DFT results

r2SCAN+rVV10 gives BaHfSe3 in P63/mmc, no. 194 an average Bader volume of Ba of 28.8 Å³, an average Bader volume of Hf of 12.8 Å³ and an average Bader volume of Se of 32.8 Å³.

HSE predicts that Cu2CdSnSe2S2 in Fmm2, no. 42 has a calculated minimum direct energy gap of 0.86 eV, a calculated band gap with SOC of 0.82 eV and a calculated smallest same-k valence-to-conduction gap with SOC of 0.82 eV.